{"formula": "LiNaH₂", "sg": "P4/mmm, #123", "xc": "PET-MAD-S 1.6+D3(BJ) (machine-learned potential)", "remark": "doubtful: the cell and its end members may not have kept one structure", "mixing enthalpy with respect to Fm3̄m NaH and Fm3̄m LiH [meV per atom]": 67.22}